Simulation summary

Task: estimate the HSE06-D3//r2SCAN+rVV10 result for SiMe3(NMe2) adsorbed on amorphous Al2O3 with 7.2 F per nm² (associative (non-dissociative) adsorption at 0.90 nm⁻²) (remark: not checked against measurements; one small patch, and a learned potential made the glass; the surface is metastable, as it has a lower form; a bond of the surface opens).
Answer: ΔE_ads (negative means binding) -1.92 eV

Task: estimate the rev-vdW-DF2 result for MoF5 adsorbed on the Mo(110) surface (remark: this method missed its lab check; some starts fell apart, so it may be short-lived).
Answer: binding energy to the surface (negative if bound) -4.00 eV and E_f [reference phases: Mo(s), HF(g), H2(g)] -4.62 eV

Task: estimate the ωB97M-V//r2SCAN+rVV10 result for EtNH2 adsorbed on Si(100)-(2×1), with one OH and one H on each dimer, and every OH on the same side of the row (coverage 0.85 per nm², intact) (remark: not checked against measurements).
Answer: ΔE_ads (negative means binding) -0.77 eV

Q: What does RPBE-D3//r2SCAN+rVV10 give for N2O/a-SiO2 with 4.1 surface OH groups per nm² (associative (non-dissociative) adsorption at 0.69 nm⁻²) (remark: the same calculation in r2SCAN+rVV10 missed its lab check; one small patch, and a learned potential made the glass; the surface is metastable, as it has a lower form)?
A: The ΔE_ads (negative means binding) is -0.34 eV.

Q: What does HSE06-D3//r2SCAN+rVV10 give for H2 adsorbed on hydroxylated monoclinic HfO2(-111), with 2.3 terminal OH and 2.3 bridging OH per nm² (coverage 0.76 per nm², intact) (remark: not checked against measurements)?
A: The ΔE_ads (negative means binding) is -0.20 eV.

Task: estimate the HSE06-D3//r2SCAN+rVV10 result for adsorbed SiH2Cl2 on rutile TiO2(110) after fluorination to 5.2 terminal plus 5.2 bridging F per nm² (associative (non-dissociative) adsorption at 0.87 nm⁻²) (remark: not checked against measurements; depends on the slab's thickness; the surface is metastable, as it has a lower form; at best metastable, as a reacted form is lower in r2SCAN+rVV10).
Answer: ΔE_ads (negative means binding) -0.47 eV

Q: What does r2SCAN+rVV10//rev-vdW-DF2 give for HN(CH3)2 adsorbed on the Rh(111) surface (remark: the same calculation in rev-vdW-DF2 missed its lab check; the slab's lower magnetic state isn't used)?
A: The binding energy to the surface (negative if bound) is -1.61 eV and the formation energy relative to CH4(g), NH3(g) and H2(g) is 0.50 eV.

Q: What does RPBE//rev-vdW-DF2 give for CH3I adsorbed on Co/Si-terminated CoSi2(110) (remark: the same calculation in rev-vdW-DF2 missed its lab check)?
A: The binding energy to the surface (negative if bound) is -0.23 eV and the formation energy relative to CH4(g), HI(g) and H2(g) is 0.50 eV.

Q: What does optB88-vdW//rev-vdW-DF2 give for Hhfac adsorbed on Cu(111) (Hhfac: hexafluoroacetylacetone (enol)) (remark: the same calculation in rev-vdW-DF2 missed its lab check)?
A: The binding energy to the surface (negative if bound) is -0.66 eV and the formation energy (gas-phase reference states: H2O, CH4, HF, H2) is 8.88 eV.

Task: estimate the optB88-vdW//rev-vdW-DF2 result for Ru(dmbd)(CO)3 adsorbed on Ru(0001) precovered with 0.6 dmbd per nm² (1.59 nm² cell, dmbd: 2,3-dimethylbutadiene) (remark: the same calculation in rev-vdW-DF2 missed its lab check on clean surfaces; a ligand is bound by another atom than usual).
Answer: binding energy to the surface (negative if bound) -3.70 eV

Q: What does HSE06-D3//r2SCAN+rVV10 give for WF6 adsorbed on bare GaAs(110) (coverage 0.74 per nm², intact) (remark: the same calculation in r2SCAN+rVV10 missed its lab check)?
A: The ΔE_ads (negative means binding) is -0.61 eV.

Q: What does r2SCAN+rVV10//rev-vdW-DF2 give for RuI3 on Al-terminated RuAl(100) (remark: the same calculation in rev-vdW-DF2 missed its lab check; some starts fell apart, so it may be short-lived)?
A: The binding energy to the surface (negative if bound) is -5.28 eV and the E_f [reference phases: Ru(s), HI(g), H2(g)] is -3.98 eV.

Task: estimate the vdW-DF2 result for HfBr4 adsorbed on the clean TiN(100) surface (associative (non-dissociative) adsorption at 0.86 nm⁻²) (remark: the same calculation in r2SCAN+rVV10 missed its lab check).
Answer: ΔE_ads (negative means binding) -2.57 eV

Q: What does r2SCAN+rVV10 give for hexafluorobutadiene adsorbed on β-Si3N4(0001) with 6.0 NH2 and 6.0 NH per nm² (coverage 0.67 per nm², intact) (remark: not checked against measurements)?
A: The ΔE_ads (negative means binding) is -0.44 eV.

Task: estimate the rev-vdW-DF2 result for SiH3N(C(CH3)(NCH(CH3)2))(CH(CH3)2) adsorbed on the Co(0001) surface (remark: this method missed its lab check; some starts fell apart, so it may be short-lived).
Answer: binding energy to the surface (negative if bound) -0.52 eV and formation energy (gas-phase reference states: CH4, NH3, SiH4, H2) 5.95 eV